{"formula": "InGaZnO4", "sg": "P2/m", "case": "interstitial H next to interstitial O, Ga and Zn ordered in rows, charge +1, on the O site with 1 Ga at 1.94 Å and 3 In at 2.21 to 2.23 Å, atom: Zn with 4 O at 1.91 to 1.99 Å, 3.6 Å from the defect", "xc": "HSE06 ΔSCF on r2SCAN geometries", "remark": "such values missed their lab check, which had only other elements", "Zn 2p core-electron binding energy shift (ΔCEBE) relative to the pristine lattice [eV]": 0.61}